DFT results

## Ti5MoMn6 [Immm]
DFT-HSE06 results
theoretical band gap E$_g$: 0.0 eV

## LuTlPo$_2$ [No. 166], (11$\bar{2}$0) slab, film 13.2 angstroms in thickness
optB88-vdW results
EA: 3.4 eV

## CdZn$_4$SeTe$_4$ [No. 160], (11$\bar{2}$0) slab, film 6.4 angstroms in thickness
DFT-r2SCAN results
E$_{vac}$ − E$_{VBM}$: 5.6 eV

## BaSi$_4$O$_9$ [No. 188], $\mathrm{B_{Si}}$ (6-fold site), 1 out of 8
DFT-r2SCAN results
remark: doubtful
substitution energy: 5.4 eV

## Rh8Co [I4/mmm]
DFT-r2SCAN results
remark: not the ground state; doubtful
magnetization M: 0.3 μ_B/atom

## Pt$_6$Ni$_2$Al [No. 12], (001) slab, film 7.7 angstroms in thickness
DFT-HSE06 results
D(E) averaged from about 0.2 eV below to about 0.2 eV above E$_F$: 0.372 states/eV per atom
spin polarization P close to the Fermi level: -6.40 %
largest local spin magnetic moment μ$_{spin}$: 1.457 μ_B

## BaIrNiAs$_2$ [No. 119], (100) slab, film 10.0 angstroms in thickness
DFT-PBEsol results
work function φ: 3.6 eV

## Ca$_3$Pt$_6$PdB$_2$ [No. 12], $\mathrm{Vac_{B}}^{0}$, 36-atom supercell
DFT-HSE06 results
D(E) averaged from about 0.4 eV below to about 0.4 eV above E$_F$: 0.274 states/eV per atom

## Mg$_7$YZn$_5$ [No. 8], $\mathrm{Zn_{Mg}}^{0}$ (next to 7 Mg, 1 Y and 6 Zn), 26-atom supercell
DFT-r2SCAN results
mean outward displacement of first-shell atoms from the defect site: -0.042 angstrom
displacement d$_{max}$ of the most displaced host atom: 0.137 angstrom

## K$_2$TlCl$_3$ [No. 71], $\mathrm{Tl_{K}}^{0}$, 30 atoms per supercell, pure elements as reference
MACE-MPA-0 (machine-learned potential) results
energy of formation: 1.9 eV

## Cd$_3$HgS$_2$Se$_2$ [No. 160]
DFT-HSE06 results
theoretical widest band gap in the vicinity of the Fermi level: 1.128 eV
theoretical energy gap between occupied and unoccupied states: 1.128 eV

## Sr4SbBr5 [C2/m], (100) surface, 9.2 Å film
sX-LDA results
remark: doubtful: it includes the strain energy of another functional's geometry
surface energy γ: 0.2 J/m²

## FeZn$_2$ [No. 63], (001) slab, film 8.4 angstroms in thickness
DFT-HSE06 results
magnetization M: 1.0 μ_B/atom

## HfPtPd$_2$ [No. 63], (001) slab, film 6.9 angstroms in thickness
HSE12s results
work function φ: 5.0 eV

## Sc$_2$Nb$_3$C$_4$ [No. 12]
PET-OMAD-S (machine-learned potential) results
B$_0$: 182 GPa

## SrPd$_5$Bi$_2$ [No. 71]
DFT-r2SCAN results
theoretical band gap E$_g$: 0.0 eV